At the r2SCAN+rVV10 level, a free-standing (110) film of 8 cation layers cut from polar orthorhombic (Pca21) Hf0.5Zr0.5O2 (polar axis c, Hf and Zr in alternate planes, with 1 × (O replaced by 2 Cl) on each face per 37 Å² cell) (remark: not checked against measurements) shows an E_surf (mean of both faces, relative to the crystal and free HCl and H2O at 0 K) of 0.7 J m-2, an E_rel w.r.t. bulk monoclinic P21/c, HCl(g) and H2O(g) at 0 K of 251.0 meV per cation, a ΔE_bulk of the parent phase relative to the m-phase (P21/c) of 39.3 meV per cation, a reaction energy ΔEr of the pristine film with HCl, releasing H2O, per O replaced by 2 Cl (negative if favourable) of -2.817 eV, a size of the vacuum-level shift from one face to the other of 0.00 eV and an ionisation potential shift relative to the clean slab (measured from the bulk valence band maximum, averaged over the two faces) of 2.72 eV.

In experiments on GaN (P63mc), the defect level above the valence band is 0.41 eV (for Hg, acceptor). According to G0W0@r2SCAN + r2SCAN relaxation energies, a mercury-for-gallium substitution (HgGa) in α-gallium(III) nitride (remark: the host's gap may be too narrow; not converged with the cell's size; not checked against measurements) has a trap level Et − Ev (1-/0) of 0.85 eV.

According to transition-state theory on optB88-vdW//r2SCAN+rVV10, the reaction AlMe2(OiPr) → AlMe(OiPr)* + Me* (AlMe2(OiPr) = isopropoxodimethylaluminium) at a full inhibitor layer of acetylacetone (enol) (bound by Hacac → C5H7O2* + ½ H2; 2.5 per nm²), less one molecule per cell, on bare Ru(0001) (1.57 nm² cell, gas at 10 Pa) (remark: not checked against measurements; other bonds change too; with estimated vibrations) has a log10(k_rev/s⁻¹) at 250 °C of 0.8.

At the LAK on r2SCAN geometries level, an O atom (bonded to 3 In and 1 Ga; 2.60 Å from the defect) at an O vacancy holding two H (charge +2; as one H on metal and a hydroxyl; the missing O was bonded to 3 In; nearest metals In at 1.8 Å, In at 2.2 Å, In at 2.3 Å, In at 3.7 Å and In at 3.7 Å) in amorphous In-Ga oxide (In:Ga = 3:1) (remark: such values missed their lab check; a learned potential made the glass) shows a ¹⁷O quadrupolar coupling constant C_Q of -1.35 MHz.

At the DD-PBE0 on HSE06 geometries level, Se on Si's site in diamond cubic Si (Fd-3m) (charge +1, spin 1/2, about Td symmetry, nucleus: Se with 4 Si at 2.51 to 2.54 Å, part of the defect, 2.51 Å from the atom with the most spin) (remark: the isotropic part lacks core polarization) shows a Fermi contact hyperfine parameter a of ⁷⁷Se of 1653 MHz and a ⁷⁷Se dipolar hyperfine constant T (A∥ = A_iso + 2T) of 0.00 MHz.

According to CCSD(T)//PBE0-D3(BJ), the gas-phase reaction Al(N(CH3)2)I2 → AlHI2 + CH3NCH2 (remark: the same calculation in ωB97M-V missed its lab check on main-group barriers; the saddle lies below the separated products) has a ΔH‡(298 K), single step of 166.8 kJ/mol.

According to r2SCAN on r2SCAN+rVV10 geometries, a slab model of the monoclinic ZrO2 (011) surface (P21/c, free-standing, 8 cation layers) (with 5 adsorbed H2O per face in a 38 Å² surface unit cell) (remark: the same calculation in r2SCAN+rVV10 missed its lab check) has an E_surf (mean of both faces, relative to the crystal and free H2O at 0 K) of -0.8 J m-2 and a mean H2O uptake energy per molecule, relative to the adsorbate-free film (negative if downhill) of -1.127 eV.

At the ωB97M-V//ωB97X-D3(BJ) level, loss of I⁻ from gaseous SiHFBrI⁻ to give SiHFBr (remark: not checked against measurements) shows an energy change on dissociation at 0 K of 1.19 eV.

At the r2SCAN on HSE06 geometries level, the fluorine-nitrogen pair (FC–NC) in 4H-silicon carbide (4H polytype, charge -1, spin 1/2, on the hexagonal site of C and the quasi-cubic site of C, about C1 symmetry, nucleus: N with 3 Si at 1.73 to 1.80 Å, part of the defect, 3.96 Å from the atom with the most spin) shows a ¹⁴N NQCC of -3.10 MHz and a net spin within the atom's Voronoi cell of 0.001 electrons.

At the PBE0-D3(BJ)//ωB97X-D3(BJ) level, the polar dissociation of an isolated SnHCl3 molecule to SnCl3⁺ and H⁻ by electron impact (remark: not checked against measurements) shows a 0 K thermochemical threshold energy of 10.91 eV.

According to r2SCAN + Boltzmann transport with a constant relaxation time, cubic Sc3TlB (scandium thallium boride) (No. 221) (r2SCAN-relaxed structure) (remark: this method missed its lab check on Hall coefficients for a constant mean free path) has a normal Hall coefficient at 295 K (low field, negative for n-type conduction) of 9.03 ×10⁻¹⁰ m³/C.

According to one-shot HSE06 on r2SCAN+rVV10 orbitals and geometries, a freestanding (110)-oriented rutile TiO2 (P42/mnm) film 4 cation layers thick (under -2% biaxial strain, clean surfaces) (remark: not checked against measurements; one-shot gaps come out too wide in this compound; the k-mesh can miss a band edge) has a mean of the top- and bottom-surface EAs of 4.43 eV and a computed band gap (counting any surface states) of 4.2 eV.